compound & symmetry & theory & remark & result \\
\hline
ZrWC2 & P-6m2, No. 187 & LDA & - & atomic volume 11 A^3/atom \\
Mo2HfCN2 & I4/mmm, No. 139 & AM05 & doubtful: it includes the strain energy of another functional's geometry & ΔH_f -0.7 eV per atom \\